a C dangling bond (backed by three Si) with added H near the interface of nitrided SiO2 on 4H-SiC(11-20), 0.8 Å into the 4H-SiC from interface 1 | r2SCAN meta-GGA (remark: one site in one model; shallow levels aren't counted; a lower structure may be missing) | charge state stable throughout the bandgap of 4H-SiC: 0.00 e
a Si dangling bond (backed by three C) with added Cl near the interface of Al2O3 on 4H-SiC(0001), 0.9 Å into the 4H-SiC from interface 1, the Si face, (0001), of 4H-SiC against Al2O3 | HSE06 hybrid DFT (remark: one site in one model; shallow levels aren't counted; a lower structure may be missing) | charge state stable throughout the bandgap of 4H-SiC: 0.00 e